Relaxed structures from a DFT study of the C vacancy at the Si core of the basal 90° Shockley partial in SiC (P63mc)

They can include metastable forms and reference structures, such as a clean host or a free molecule. Learned potentials proposed many of the starting structures, and made any amorphous part.

The defect in the dipole's cell (C447Si448, charge -2), relaxed in r2SCAN:
895
Lattice="19.5304 -20.1947 -1.4829 17.7455 20.1947 1.5496 0 0 12.3107" pbc="T T T"
C 7.012 -2.979 -0.085
Si 5.334 -2.254 -0.102
C 19.101 -17.969 -0.025
Si 20.896 -17.345 -0.03
C 20.982 -15.451 -0.007
C 15.688 -15.424 -0.002
Si 17.458 -14.802 -0.002
Si 22.774 -14.826 -0.003
C 17.499 -12.907 0.016
C 22.814 -12.921 0.021
Si 15.734 -12.278 0.018
Si 21.041 -12.285 0.021
Si 26.389 -12.312 0.043
C 10.429 -10.418 0.028
C 15.737 -10.396 0.034
C 21.053 -10.391 0.038
C 26.4 -10.398 0.048
Si 13.962 -9.782 0.035
Si 19.273 -9.758 0.039
Si 24.62 -9.743 0.045
C 8.649 -7.952 0.006
Si 10.421 -7.36 0.038
C 31.813 -5.316 0.031
Si 6.936 -4.854 -0.033
Si 28.202 -4.583 0.039
C 33.735 -2.809 0.004
C 28.253 -2.67 0.017
Si 31.957 -2.146 -0.003
C 13.942 -7.901 0.051
C 19.252 -7.862 0.056
C 24.619 -7.832 0.056
C 29.975 -7.829 0.05
Si 15.698 -7.259 0.058
Si 21.026 -7.225 0.058
Si 26.403 -7.169 0.058
C 10.414 -5.509 0.06
C 15.647 -5.374 0.08
C 20.971 -5.336 0.074
C 26.396 -5.263 0.066
Si 12.141 -4.82 0.082
Si 17.397 -4.725 0.081
Si 22.746 -4.684 0.077
C 12.085 -2.934 0.127
C 17.28 -2.833 0.101
C 22.626 -2.793 0.097
Si 15.487 -2.218 0.115
Si 20.809 -2.181 0.097
Si 26.38 -1.96 0.073
C 15.257 -0.333 0.143
C 20.581 -0.298 0.115
Si 18.78 0.325 0.114
Si 10.322 -2.409 0.154
Si 13.432 0.278 0.191
C 9.898 -0.575 0.45
C 8.31 -0.559 1.099
C 4.438 -2.875 1.449
Si 7.891 -2.392 1.441
C 2.93 -0.317 1.417
C 29.636 -0.191 1.404
Si 4.757 0.293 1.367
C 4.937 2.184 1.431
Si 6.776 2.768 1.438
Si 18.24 -17.333 1.517
C 23.656 -15.471 1.532
C 18.328 -15.44 1.534
Si 14.833 -14.773 1.54
Si 20.107 -14.811 1.536
Si 7.768 -7.352 1.538
C 7.781 -5.495 1.521
Si 2.712 -2.213 1.454
Si 34.666 -2.184 1.536
Si 29.211 -2.041 1.53
C 34.877 -0.29 1.505
Si 36.676 0.333 1.51
Si 31.399 0.384 1.474
C 31.585 2.276 1.524
Si 33.35 2.879 1.528
C 6.819 4.676 1.493
C 12.207 9.777 1.549
Si 10.43 10.441 1.542
Si 15.776 10.409 1.55
C 15.8 12.311 1.531
C 21.1 12.285 1.534
Si 17.583 12.934 1.529
Si 22.872 12.886 1.535
Si 12.24 12.979 1.529
C 17.645 14.826 1.509
C 22.909 14.764 1.512
Si 14.095 15.49 1.508
Si 19.434 15.453 1.503
C 19.555 17.35 1.473
Si 17.808 17.997 1.477
C 14.86 -12.889 1.556
C 20.151 -12.912 1.556
C 25.488 -12.946 1.575
Si 13.09 -12.276 1.558
Si 18.382 -12.282 1.558
Si 23.712 -12.292 1.566
C 13.088 -10.406 1.571
C 18.389 -10.392 1.575
C 23.726 -10.389 1.58
Si 11.313 -9.81 1.569
Si 16.614 -9.764 1.577
Si 21.944 -9.749 1.579
Si 27.292 -9.743 1.59
C 11.303 -7.946 1.578
C 16.59 -7.874 1.594
C 21.932 -7.847 1.594
C 27.299 -7.821 1.595
Si 13.055 -7.3 1.592
Si 18.355 -7.239 1.597
Si 23.714 -7.197 1.594
Si 29.082 -7.169 1.592
C 13.021 -5.425 1.616
C 18.298 -5.353 1.616
C 23.677 -5.303 1.606
C 29.102 -5.251 1.586
Si 9.544 -4.919 1.601
Si 14.755 -4.752 1.623
Si 20.061 -4.707 1.616
Si 30.924 -4.655 1.572
Si 25.462 -4.607 1.597
C 19.94 -2.817 1.633
C 31.013 -2.76 1.554
C 25.381 -2.71 1.609
Si 18.135 -2.2 1.64
Si 23.542 -2.133 1.611
C 23.328 -0.247 1.616
Si 21.48 0.349 1.628
C 10.51 2.084 1.645
C 15.94 2.203 1.641
C 21.253 2.237 1.627
C 26.43 2.334 1.65
Si 12.305 2.769 1.642
Si 17.706 2.838 1.628
Si 22.988 2.897 1.63
Si 28.153 3.001 1.558
C 12.237 4.672 1.6
C 17.615 4.728 1.603
C 22.917 4.78 1.61
C 28.173 4.863 1.561
Si 8.626 5.288 1.558
Si 14.022 5.332 1.598
Si 19.382 5.366 1.599
Si 24.671 5.423 1.597
Si 29.94 5.441 1.556
C 8.636 7.218 1.552
C 13.992 7.239 1.575
C 19.339 7.261 1.579
C 24.644 7.301 1.581
C 29.953 7.317 1.568
Si 12.204 7.865 1.567
Si 17.56 7.881 1.575
Si 22.872 7.892 1.579
Si 28.178 7.914 1.57
C 17.55 9.773 1.555
C 22.857 9.768 1.562
Si 21.09 10.397 1.555
Si 26.398 10.376 1.568
C 9.559 -3.088 1.664
C 14.653 -2.859 1.652
Si 12.871 -2.261 1.676
C 17.925 -0.315 1.653
Si 16.114 0.309 1.671
C 12.579 -0.378 1.757
Si 10.707 0.185 1.888
Si 26.79 0.432 1.894
Si 7.492 0.207 2.747
C 5.619 -0.359 2.877
Si 28.867 0.563 2.938
Si 20.897 -17.345 3.049
Si 6.936 -4.853 3.045
C 7.012 -2.979 2.993
Si 5.333 -2.254 2.975
C 32.254 -0.263 3.018
Si 2.069 0.322 2.965
Si 34.035 0.348 3.046
C 7.684 2.105 2.967
C 2.239 2.213 2.987
Si 4.052 2.827 2.979
Si 5.929 5.334 3.033
C 14.977 14.842 3.05
C 20.29 14.809 3.047
Si 22.07 15.422 3.042
Si 16.776 15.467 3.044
C 16.897 17.364 3.021
C 19.102 -17.969 3.054
C 20.983 -15.45 3.071
C 15.691 -15.422 3.076
Si 17.461 -14.801 3.077
Si 22.774 -14.825 3.075
C 17.5 -12.906 3.095
C 22.814 -12.921 3.099
Si 15.736 -12.276 3.098
Si 21.041 -12.284 3.098
Si 26.388 -12.311 3.121
C 10.429 -10.416 3.105
C 15.737 -10.395 3.113
C 21.053 -10.389 3.115
C 26.399 -10.397 3.126
Si 13.963 -9.781 3.114
Si 19.274 -9.756 3.117
Si 24.62 -9.741 3.121
C 8.649 -7.952 3.084
C 13.943 -7.9 3.129
C 19.254 -7.86 3.133
C 24.618 -7.827 3.133
C 29.977 -7.831 3.13
Si 10.421 -7.359 3.116
Si 15.699 -7.259 3.136
Si 21.029 -7.222 3.135
Si 26.402 -7.163 3.132
C 10.414 -5.509 3.138
C 20.978 -5.331 3.15
C 31.818 -5.32 3.111
C 26.388 -5.246 3.14
Si 22.754 -4.674 3.145
Si 28.185 -4.565 3.116
C 33.745 -2.813 3.084
C 28.182 -2.604 3.097
Si 31.973 -2.147 3.074
C 34.206 2.24 3.065
C 29.033 2.422 3.08
Si 9.545 2.693 3.136
Si 30.773 2.952 3.07
C 9.527 4.626 3.116
C 14.935 4.71 3.142
C 20.276 4.741 3.142
C 25.545 4.824 3.139
C 30.821 4.828 3.09
Si 11.32 5.297 3.129
Si 16.711 5.354 3.137
Si 22.033 5.387 3.142
Si 27.297 5.458 3.104
C 11.31 7.219 3.107
C 16.671 7.253 3.116
C 21.994 7.275 3.122
C 27.293 7.326 3.109
Si 9.53 7.868 3.092
Si 14.885 7.874 3.111
Si 20.221 7.885 3.116
Si 25.52 7.908 3.116
C 9.538 9.787 3.081
C 14.882 9.773 3.092
C 20.207 9.771 3.097
C 25.511 9.773 3.108
Si 13.105 10.418 3.086
Si 18.438 10.405 3.091
Si 23.739 10.385 3.099
C 13.128 12.328 3.07
C 18.458 12.301 3.071
C 23.74 12.26 3.08
Si 14.919 12.947 3.067
Si 20.234 12.919 3.069
C 15.647 -5.374 3.157
Si 12.141 -4.82 3.159
Si 17.397 -4.725 3.158
C 12.085 -2.934 3.205
C 17.28 -2.834 3.177
C 22.644 -2.778 3.157
Si 10.322 -2.409 3.231
Si 15.487 -2.219 3.192
Si 20.818 -2.179 3.165
Si 26.228 -2.052 3.17
C 15.257 -0.334 3.218
C 20.613 -0.296 3.17
Si 18.794 0.325 3.179
Si 24.09 0.374 3.222
C 13.246 2.17 3.193
C 18.609 2.217 3.168
C 23.865 2.266 3.171
Si 15.022 2.818 3.175
Si 20.365 2.851 3.163
Si 25.582 2.945 3.165
Si 13.431 0.278 3.268
C 25.841 -0.225 3.396
C 9.898 -0.575 3.527
C 8.31 -0.559 4.177
Si 4.756 0.293 4.446
C 4.438 -2.874 4.527
Si 7.891 -2.392 4.518
Si 2.712 -2.213 4.532
C 2.929 -0.317 4.495
C 29.669 -0.197 4.472
C 4.937 2.184 4.509
Si 6.776 2.768 4.515
C 18.005 19.893 4.532
Si 18.24 -17.333 4.597
C 23.656 -15.471 4.61
C 18.328 -15.44 4.613
Si 14.829 -14.779 4.617
Si 20.107 -14.811 4.614
C 14.857 -12.893 4.633
C 20.151 -12.912 4.634
Si 13.089 -12.276 4.637
Si 18.382 -12.282 4.636
Si 23.712 -12.292 4.643
C 13.088 -10.406 4.65
Si 11.313 -9.811 4.647
Si 7.768 -7.352 4.616
C 7.781 -5.495 4.599
Si 30.926 -4.658 4.647
C 31.009 -2.762 4.624
Si 34.67 -2.184 4.616
Si 29.215 -2.046 4.601
C 34.884 -0.29 4.591
Si 36.68 0.334 4.592
Si 31.428 0.384 4.55
C 31.595 2.278 4.604
Si 33.359 2.882 4.609
Si 28.167 3.019 4.622
C 6.819 4.676 4.571
C 28.178 4.874 4.636
Si 8.626 5.288 4.636
Si 29.946 5.449 4.631
C 8.636 7.219 4.63
C 29.954 7.322 4.646
Si 12.205 7.865 4.644
Si 28.178 7.916 4.648
C 12.208 9.776 4.627
C 17.55 9.773 4.633
C 22.857 9.769 4.64
Si 10.43 10.44 4.62
Si 15.776 10.409 4.628
Si 21.09 10.397 4.633
Si 26.398 10.377 4.645
C 15.801 12.31 4.609
C 21.1 12.285 4.612
Si 17.584 12.933 4.606
Si 22.872 12.887 4.613
Si 12.242 12.976 4.608
C 17.645 14.826 4.587
C 22.909 14.765 4.59
Si 14.099 15.487 4.587
Si 19.434 15.453 4.581
C 19.555 17.351 4.551
Si 17.809 17.997 4.555
C 25.488 -12.945 4.652
C 18.389 -10.392 4.652
C 23.726 -10.388 4.657
Si 16.614 -9.764 4.655
Si 21.943 -9.75 4.657
Si 27.291 -9.741 4.667
C 11.303 -7.946 4.655
C 16.591 -7.873 4.672
C 21.93 -7.848 4.672
C 27.297 -7.817 4.67
Si 13.055 -7.3 4.67
Si 18.356 -7.239 4.675
Si 23.711 -7.2 4.673
Si 29.081 -7.166 4.666
C 13.021 -5.425 4.694
C 18.3 -5.352 4.692
C 23.669 -5.305 4.686
C 29.098 -5.238 4.657
Si 9.544 -4.919 4.678
Si 14.755 -4.752 4.7
Si 20.063 -4.707 4.691
Si 25.453 -4.633 4.691
C 9.559 -3.088 4.742
C 14.653 -2.859 4.729
C 19.943 -2.815 4.704
C 25.359 -2.746 4.722
Si 18.137 -2.199 4.713
Si 23.504 -2.146 4.712
C 17.93 -0.314 4.721
Si 16.116 0.309 4.743
Si 21.436 0.339 4.727
C 10.51 2.084 4.723
C 15.939 2.202 4.717
C 21.25 2.232 4.706
C 26.434 2.389 4.719
Si 12.305 2.769 4.719
Si 17.705 2.837 4.704
Si 22.994 2.874 4.705
C 12.237 4.672 4.677
C 17.614 4.727 4.68
C 22.919 4.764 4.682
Si 14.022 5.332 4.675
Si 19.381 5.365 4.676
Si 24.667 5.422 4.673
C 13.992 7.239 4.653
C 19.338 7.26 4.656
C 24.642 7.3 4.658
Si 17.559 7.88 4.652
Si 22.871 7.894 4.656
Si 12.871 -2.261 4.753
C 12.578 -0.378 4.834
C 23.228 -0.272 4.75
Si 26.635 0.536 4.934
Si 10.707 0.185 4.966
Si 7.492 0.207 5.825
Si 28.828 0.541 5.939
C 5.62 -0.359 5.955
Si 2.068 0.322 6.045
C 7.684 2.105 6.044
C 19.099 -17.969 6.134
Si 20.896 -17.345 6.128
C 20.982 -15.451 6.149
Si 6.936 -4.853 6.123
C 7.012 -2.979 6.07
Si 5.333 -2.253 6.053
C 32.247 -0.263 6.105
Si 34.033 0.348 6.129
C 2.239 2.213 6.066
C 34.206 2.24 6.146
C 29.006 2.395 6.147
Si 4.052 2.827 6.057
Si 30.761 2.939 6.146
Si 5.929 5.334 6.111
C 13.129 12.327 6.149
C 18.458 12.301 6.149
Si 14.92 12.946 6.146
Si 20.234 12.919 6.147
C 14.979 14.84 6.129
C 20.29 14.809 6.124
Si 22.07 15.423 6.12
Si 16.778 15.467 6.123
C 16.899 17.364 6.101
C 15.686 -15.425 6.153
Si 17.457 -14.803 6.155
Si 22.774 -14.826 6.153
C 17.498 -12.908 6.172
C 22.814 -12.921 6.177
Si 15.733 -12.278 6.176
Si 21.04 -12.285 6.176
Si 26.388 -12.311 6.198
C 10.428 -10.418 6.184
C 15.736 -10.397 6.191
C 21.052 -10.39 6.192
C 26.399 -10.397 6.203
Si 13.962 -9.782 6.192
Si 19.273 -9.758 6.195
Si 24.62 -9.743 6.199
C 8.649 -7.953 6.162
C 13.943 -7.901 6.207
C 19.252 -7.862 6.211
C 24.616 -7.829 6.211
C 29.975 -7.827 6.206
Si 10.421 -7.36 6.194
Si 15.699 -7.259 6.214
Si 21.026 -7.226 6.213
Si 26.402 -7.171 6.213
C 10.414 -5.509 6.216
C 15.647 -5.374 6.234
C 20.971 -5.336 6.228
C 26.387 -5.259 6.223
C 31.816 -5.319 6.189
Si 12.141 -4.82 6.237
Si 17.398 -4.725 6.235
Si 22.744 -4.686 6.231
Si 28.182 -4.57 6.193
C 22.622 -2.796 6.247
C 33.74 -2.812 6.16
C 28.174 -2.604 6.169
Si 20.801 -2.182 6.248
Si 31.966 -2.148 6.153
C 18.603 2.217 6.245
Si 9.545 2.693 6.214
Si 20.36 2.852 6.24
C 9.527 4.626 6.193
C 14.935 4.71 6.219
C 20.273 4.741 6.218
C 25.543 4.83 6.217
C 30.811 4.817 6.166
Si 11.321 5.297 6.207
Si 16.711 5.354 6.214
Si 22.033 5.381 6.216
Si 27.298 5.46 6.182
C 11.31 7.22 6.185
C 16.671 7.253 6.193
C 21.994 7.271 6.197
C 27.293 7.326 6.186
Si 9.53 7.868 6.17
Si 14.885 7.873 6.189
Si 20.221 7.884 6.192
Si 25.519 7.907 6.194
C 9.537 9.787 6.159
C 14.883 9.772 6.17
C 20.207 9.77 6.174
C 25.511 9.773 6.185
Si 13.105 10.418 6.164
Si 18.439 10.405 6.169
Si 23.739 10.385 6.176
C 23.74 12.261 6.157
C 12.085 -2.934 6.283
C 17.282 -2.832 6.253
Si 10.322 -2.409 6.309
Si 15.488 -2.218 6.268
Si 26.221 -2.066 6.272
C 15.258 -0.333 6.293
C 20.57 -0.3 6.258
Si 13.432 0.278 6.344
Si 18.774 0.324 6.261
Si 24.054 0.367 6.314
C 13.246 2.17 6.27
C 23.864 2.262 6.252
Si 15.022 2.818 6.252
Si 25.573 2.96 6.254
C 25.847 -0.216 6.45
C 9.898 -0.575 6.605
C 8.31 -0.559 7.255
C 29.606 -0.194 7.527
Si 4.757 0.293 7.523
C 4.438 -2.875 7.605
Si 7.892 -2.392 7.596
Si 2.713 -2.213 7.61
C 2.931 -0.317 7.573
Si 31.39 0.383 7.624
C 4.937 2.184 7.587
Si 6.777 2.768 7.593
C 6.819 4.676 7.648
C 19.556 17.351 7.629
Si 17.809 17.997 7.634
C 18.004 19.893 7.614
Si 18.233 -17.335 7.675
C 23.656 -15.471 7.687
C 18.324 -15.442 7.691
Si 14.823 -14.783 7.696
Si 20.105 -14.813 7.692
C 14.855 -12.896 7.711
C 20.15 -12.913 7.711
C 25.488 -12.946 7.73
Si 13.087 -12.28 7.715
Si 18.38 -12.284 7.714
Si 23.712 -12.293 7.721
C 13.088 -10.409 7.727
C 18.389 -10.394 7.73
C 23.725 -10.389 7.734
Si 11.313 -9.811 7.725
Si 16.613 -9.766 7.733
Si 21.943 -9.752 7.735
Si 27.291 -9.744 7.745
C 11.303 -7.947 7.733
C 16.589 -7.875 7.75
C 21.928 -7.851 7.75
C 27.297 -7.822 7.749
Si 7.768 -7.353 7.694
Si 13.055 -7.3 7.747
Si 29.08 -7.167 7.743
C 7.781 -5.495 7.676
C 29.094 -5.239 7.734
Si 30.922 -4.657 7.724
C 30.999 -2.76 7.7
Si 34.665 -2.184 7.695
Si 29.197 -2.049 7.683
C 34.872 -0.29 7.676
Si 36.674 0.333 7.674
C 31.581 2.274 7.68
Si 33.349 2.878 7.686
Si 28.156 3.007 7.705
C 28.174 4.864 7.711
Si 8.626 5.288 7.714
Si 29.941 5.443 7.709
C 8.636 7.218 7.708
C 13.992 7.239 7.73
C 19.338 7.261 7.734
C 24.641 7.301 7.735
C 29.952 7.317 7.722
Si 12.204 7.865 7.722
Si 17.559 7.88 7.73
Si 22.87 7.894 7.732
Si 28.177 7.913 7.727
C 12.207 9.777 7.705
C 17.55 9.773 7.711
C 22.857 9.769 7.717
Si 10.429 10.441 7.697
Si 15.776 10.409 7.706
Si 21.09 10.397 7.71
Si 26.398 10.376 7.723
C 15.801 12.31 7.687
C 21.1 12.285 7.69
Si 17.584 12.933 7.684
Si 22.872 12.886 7.691
Si 12.242 12.977 7.685
C 17.646 14.826 7.665
C 22.909 14.764 7.667
Si 14.098 15.487 7.665
Si 19.434 15.453 7.659
Si 18.354 -7.24 7.753
Si 23.709 -7.205 7.753
C 13.021 -5.425 7.772
C 18.297 -5.353 7.77
C 23.665 -5.312 7.767
Si 9.544 -4.919 7.756
Si 14.756 -4.752 7.778
Si 20.06 -4.709 7.772
Si 25.448 -4.643 7.773
C 9.559 -3.088 7.819
C 14.655 -2.858 7.807
C 19.936 -2.818 7.787
C 25.346 -2.755 7.796
Si 12.872 -2.261 7.83
Si 18.132 -2.199 7.793
Si 23.488 -2.152 7.795
C 17.916 -0.314 7.803
C 23.189 -0.277 7.821
Si 16.109 0.309 7.823
Si 21.409 0.339 7.802
C 10.51 2.084 7.801
C 15.936 2.203 7.795
C 21.242 2.233 7.781
C 26.42 2.385 7.798
Si 12.306 2.769 7.797
Si 17.702 2.838 7.782
Si 22.988 2.876 7.786
C 12.237 4.672 7.755
C 17.613 4.728 7.757
C 22.916 4.765 7.757
Si 14.022 5.332 7.753
Si 19.38 5.366 7.753
Si 24.664 5.423 7.756
C 12.58 -0.377 7.912
Si 10.708 0.185 8.043
Si 26.59 0.534 8.078
Si 7.492 0.207 8.902
C 5.62 -0.36 9.033
Si 28.776 0.54 9.03
C 7.012 -2.979 9.148
Si 5.334 -2.254 9.131
Si 2.069 0.321 9.122
C 7.685 2.105 9.122
C 2.239 2.213 9.143
Si 4.053 2.827 9.134
C 19.099 -17.97 9.209
Si 20.895 -17.346 9.204
C 20.982 -15.452 9.226
C 15.681 -15.428 9.231
Si 17.453 -14.805 9.233
Si 22.773 -14.826 9.23
C 17.497 -12.909 9.25
C 8.649 -7.953 9.239
Si 6.936 -4.854 9.2
C 33.734 -2.808 9.236
C 28.161 -2.609 9.249
Si 31.956 -2.147 9.231
C 32.197 -0.259 9.189
Si 34.005 0.348 9.21
C 34.194 2.238 9.225
C 28.996 2.387 9.222
Si 30.746 2.934 9.225
C 30.806 4.812 9.243
Si 5.929 5.334 9.188
Si 9.53 7.867 9.247
C 9.537 9.786 9.236
C 14.883 9.772 9.247
Si 13.105 10.418 9.241
Si 18.438 10.405 9.247
C 13.128 12.328 9.226
C 18.458 12.301 9.227
C 23.74 12.26 9.235
Si 14.919 12.947 9.223
Si 20.234 12.919 9.225
C 14.977 14.842 9.206
C 20.29 14.809 9.202
Si 22.07 15.422 9.198
Si 16.777 15.468 9.2
C 16.896 17.365 9.178
C 22.814 -12.922 9.254
Si 15.732 -12.28 9.253
Si 21.04 -12.286 9.254
Si 26.388 -12.312 9.276
C 10.429 -10.419 9.26
C 15.736 -10.398 9.268
C 21.052 -10.392 9.27
C 26.399 -10.398 9.281
Si 13.962 -9.783 9.269
Si 19.273 -9.759 9.272
Si 24.62 -9.744 9.277
C 13.942 -7.901 9.284
C 19.251 -7.863 9.288
C 24.616 -7.833 9.289
C 29.976 -7.831 9.281
Si 10.422 -7.36 9.271
Si 15.698 -7.259 9.291
Si 21.025 -7.226 9.292
Si 26.401 -7.173 9.292
C 10.414 -5.509 9.294
C 15.647 -5.374 9.312
C 20.97 -5.337 9.307
C 26.385 -5.264 9.301
C 31.814 -5.317 9.265
Si 12.141 -4.82 9.314
Si 17.397 -4.725 9.314
Si 22.745 -4.686 9.315
Si 28.175 -4.571 9.273
C 17.28 -2.833 9.334
C 22.621 -2.795 9.333
Si 15.487 -2.218 9.348
Si 20.8 -2.181 9.33
C 20.558 -0.3 9.338
Si 18.768 0.324 9.34
C 13.246 2.17 9.348
C 18.6 2.218 9.323
C 23.85 2.264 9.327
Si 9.545 2.692 9.292
Si 15.021 2.818 9.33
Si 20.355 2.853 9.316
C 9.528 4.626 9.271
C 14.935 4.71 9.297
C 20.272 4.743 9.295
C 25.538 4.825 9.294
Si 11.321 5.297 9.284
Si 16.711 5.354 9.293
Si 22.03 5.389 9.289
Si 27.295 5.448 9.265
C 11.311 7.219 9.263
C 16.671 7.253 9.271
C 21.993 7.276 9.272
C 27.294 7.319 9.264
Si 14.885 7.873 9.266
Si 20.22 7.886 9.27
Si 25.52 7.904 9.272
C 20.206 9.771 9.252
C 25.511 9.771 9.263
Si 23.739 10.384 9.254
C 12.086 -2.934 9.36
Si 10.323 -2.409 9.387
Si 26.185 -2.072 9.361
C 15.257 -0.333 9.375
Si 13.432 0.278 9.424
Si 24.012 0.362 9.376
Si 25.574 2.942 9.353
C 25.751 -0.246 9.523
C 9.899 -0.575 9.683
C 8.31 -0.559 10.332
Si 4.758 0.293 10.601
Si 18.235 -17.335 10.75
C 4.438 -2.875 10.682
Si 7.892 -2.392 10.673
Si 2.713 -2.213 10.687
C 2.931 -0.318 10.65
C 34.872 -0.291 10.743
C 29.495 -0.176 10.652
Si 36.673 0.333 10.746
Si 31.328 0.388 10.72
C 4.937 2.184 10.664
Si 6.777 2.768 10.671
C 6.819 4.676 10.726
C 17.645 14.826 10.743
C 22.91 14.764 10.745
Si 14.095 15.489 10.741
Si 19.434 15.453 10.736
C 19.555 17.35 10.706
Si 17.808 17.997 10.711
C 18.006 19.892 10.69
C 23.656 -15.471 10.765
C 18.325 -15.442 10.767
Si 14.82 -14.786 10.774
Si 20.106 -14.812 10.769
C 14.854 -12.898 10.79
C 20.15 -12.913 10.789
C 25.488 -12.946 10.808
Si 13.086 -12.28 10.791
Si 18.381 -12.283 10.791
Si 23.712 -12.293 10.798
C 13.087 -10.409 10.804
C 18.389 -10.394 10.808
C 23.725 -10.39 10.813
Si 11.312 -9.812 10.802
Si 16.614 -9.765 10.81
Si 21.942 -9.753 10.813
Si 27.291 -9.744 10.823
C 11.303 -7.947 10.81
C 16.59 -7.874 10.827
C 21.927 -7.853 10.827
C 27.298 -7.824 10.827
Si 7.768 -7.353 10.771
Si 13.055 -7.3 10.825
Si 18.355 -7.24 10.83
Si 23.708 -7.206 10.832
Si 29.081 -7.171 10.817
C 7.781 -5.495 10.754
C 13.021 -5.425 10.849
C 18.297 -5.353 10.849
C 23.663 -5.319 10.847
C 29.098 -5.253 10.804
Si 9.544 -4.919 10.834
Si 30.918 -4.653 10.8
C 30.999 -2.753 10.772
Si 34.663 -2.183 10.771
Si 29.189 -2.052 10.766
C 31.564 2.273 10.761
Si 33.337 2.875 10.766
Si 28.126 2.968 10.788
C 12.237 4.672 10.833
C 17.614 4.728 10.836
C 22.911 4.783 10.829
C 28.171 4.845 10.792
Si 8.626 5.288 10.791
Si 14.022 5.332 10.831
Si 19.382 5.367 10.832
Si 24.669 5.421 10.833
Si 29.933 5.432 10.788
C 8.636 7.218 10.785
C 13.992 7.239 10.808
C 19.339 7.261 10.812
C 24.643 7.3 10.815
C 29.951 7.312 10.8
Si 12.205 7.865 10.8
Si 17.56 7.881 10.808
Si 22.871 7.892 10.811
Si 28.177 7.911 10.803
C 12.208 9.776 10.782
C 17.55 9.773 10.789
C 22.857 9.768 10.795
Si 10.43 10.439 10.774
Si 15.776 10.409 10.783
Si 21.09 10.397 10.788
Si 26.398 10.375 10.801
C 15.8 12.311 10.765
C 21.1 12.285 10.767
Si 17.584 12.934 10.762
Si 22.873 12.886 10.769
Si 12.241 12.977 10.762
Si 14.755 -4.752 10.856
Si 20.06 -4.708 10.851
Si 25.447 -4.639 10.854
C 9.559 -3.088 10.897
C 14.654 -2.859 10.885
C 19.937 -2.817 10.869
C 25.346 -2.773 10.884
Si 12.871 -2.261 10.909
Si 18.133 -2.198 10.874
Si 23.507 -2.148 10.878
C 17.922 -0.313 10.888
C 23.171 -0.272 10.894
Si 16.112 0.309 10.905
Si 21.408 0.341 10.88
C 10.51 2.084 10.878
C 15.938 2.203 10.874
C 21.238 2.237 10.857
C 26.418 2.329 10.866
Si 12.305 2.769 10.875
Si 17.704 2.838 10.861
Si 22.975 2.902 10.851
C 12.579 -0.378 10.991
Si 10.708 0.185 11.121
Si 26.343 0.281 11.363
Si 7.492 0.207 11.98
C 5.62 -0.36 12.11
C 32.219 -0.261 12.244
Si 2.069 0.321 12.198
Si 28.642 0.515 12.227
C 7.685 2.105 12.2
C 2.239 2.213 12.22
Si 4.052 2.827 12.212
Si 34.015 0.348 12.275
Si 24.111 0.489 12.341
C 34.199 2.239 12.297
C 28.978 2.372 12.317
Si 30.73 2.921 12.308
C 9.528 4.626 12.349
C 30.801 4.806 12.324
Si 5.929 5.334 12.266
Si 27.299 5.452 12.336
C 11.311 7.219 12.34
C 16.671 7.253 12.349
C 27.296 7.322 12.341
Si 9.531 7.867 12.325
Si 14.885 7.874 12.344
Si 20.221 7.885 12.348
Si 25.521 7.905 12.349
C 9.538 9.786 12.314
C 14.882 9.773 12.325
C 20.207 9.771 12.33
C 25.512 9.772 12.341
Si 13.105 10.418 12.319
Si 18.439 10.405 12.324
Si 23.74 10.384 12.332
C 13.127 12.328 12.304
C 18.458 12.301 12.304
C 23.74 12.26 12.313
Si 14.918 12.948 12.3
Si 20.234 12.919 12.302
C 14.976 14.843 12.283
C 20.29 14.809 12.28
Si 22.07 15.422 12.275
Si 16.776 15.468 12.278
C 16.894 17.365 12.255
C 13.246 2.17 12.426
C 18.605 2.218 12.403
C 23.832 2.344 12.395
Si 9.545 2.692 12.369
Si 15.022 2.818 12.409
Si 20.362 2.854 12.396
Si 25.591 2.936 12.395
C 14.936 4.71 12.376
C 20.275 4.743 12.375
C 25.549 4.823 12.376
Si 11.321 5.297 12.362
Si 16.712 5.354 12.371
Si 22.033 5.387 12.372
C 21.994 7.274 12.353
C 18.005 19.892 13.764
